Simulation summary

Task: estimate the r2SCAN result for AlAg4Au5 (P4/mmm).
Answer: mean atomic volume 17 A^3/atom

Q: What does PBEsol give for ScGeTe (P4/nmm)?
A: The mean atomic volume is 21 A^3/atom.